First-principles data

With HSE06, we obtain for the point defect F(C) in cubic diamond (C) (charge state q = 0, spin S = 1/2) (remark: its small supercell probably lowers the symmetry; from a small supercell, whose images affect the defect strongly) a F–C distance (4th nearest C atom) of 1.99 angstrom and a F–C stretching force constant for the 4th nearest C atom of 6.6 eV/Å².